Computed values

1. α-cristobalite SiO2(101) surface with 4.9 OCH3 groups per nm², etch step (*O)3Si(OCH3) + HCl(g) → (*O)2SiCl(OCH3) + *OH (HCl breaking the Si-O back bond), cell area 1.63 nm²: r2SCAN+rVV10 E_HOMO (slab, before reaction, vs. vacuum) -6.72 eV, E_LUMO (slab, before reaction, vs. vacuum) -0.48 eV, change in outward dipole moment per cell from the initial surface to the transition state -0.14 e Å
2. amorphous phase of InGaZnO4, reaction In-O + H2 → In-H + H-O of one molecule with one In-O bond, single 2.2 Å bond chosen for low ETS, 5 O around the attacked In, 2 Zn and 2 In around the leaving O, whose other bonds make 103°, 104° and 105° with this one: PBE0-D3(BJ) on r2SCAN+rVV10 geometries (remark: a learned potential made the glass) calculated Γ-point band gap of the cell before the molecule is introduced 3.24 eV, calculated Eg (supercell, Γ, pre-reaction complex) 3.32 eV
3. the reaction HCOOH* → HCOO* + H* on Rh(211) precovered with 1.7 hfac per nm², 1.78 nm² cell, hfac: hexafluoroacetylacetonate: rev-vdW-DF2 (remark: not checked against measurements; the layer has a lower arrangement that the search missed; the search may have missed a lower arrangement of the layer) ΔE_rxn (species adsorbed separately) -0.71 eV
4. gaseous CoBr(CO)2, name: bromodicarbonylcobalt: G0W0@ωB97X-D3(BJ)//ωB97X-D3(BJ) (remark: not checked against measurements) binding energy of occupied level 19, counted from the highest, with levels of like energy grouped 36.3 eV
5. reaction Ru(Me-amd)2(CO)2* → Ru(Me-amd)2(CO)* + CO* on Ru(10-15) precovered with 5.9 Si per nm², 1.69 nm² cell, Me-amd: N,N'-dimethylacetamidinate: harmonic transition-state theory on r2SCAN+rVV10//rev-vdW-DF2 (remark: the same calculation in rev-vdW-DF2 missed its lab check on clean surfaces' barriers; no saddle, as the path falls straight to the products; may be too fast, as any rise to the separated fragments isn't counted) log₁₀ of the surface reaction probability per collision from the gas phase at 300 °C 0.0
6. the reaction Al(CH3)3* → Al(CH3)2* + CH3* on Al/Ni-terminated NiAl(110) precovered with 22.4 Ni per nm², 0.94 nm² cell: harmonic transition-state theory on rev-vdW-DF2 (remark: this method missed its lab check on clean surfaces' barriers; an adsorbed state may be short-lived; the surface itself rearranges; the program warned about an electronic state; the layer rearranges into a lower form than its reference) log10(k_rev/s⁻¹) at 300 °C, per site at unit coverages 8.3
7. amorphous multicomponent oxide with In, Ga and Zn cations in a mole ratio of 2:3:1, In atom (bonded to 6 O; 3.47 Å from the defect) at interstitial H (charge -1; as H on metal; nearest metals Ga at 1.6 Å, In at 2.0 Å, Zn at 3.0 Å, Ga at 3.1 Å and In at 3.5 Å): HSE06 on r2SCAN geometries (remark: such values missed their lab check, which had only other elements; a learned potential made the glass; usually not the lowest form at this charge; includes a lasting rearrangement of the glass) QCC C_Q for In-115 183 MHz
8. amorphous Ga-Zn-O with Ga:Zn = 2:1, O atom (bonded to 2 Ga and 1 Zn; 2.88 Å from the defect) at interstitial H (charge -1; as H on metal; nearest metals Zn at 1.7 Å, Zn at 1.7 Å, Ga at 2.5 Å, Ga at 3.1 Å and Ga at 3.3 Å): r2SCAN (remark: such values missed their lab check; a learned potential made the glass; usually not the lowest form at this charge; includes a lasting rearrangement of the glass; the sign means little, as η is near 1) NQCC C_Q for ¹⁷O 6.45 MHz, quadrupolar asymmetry 0.93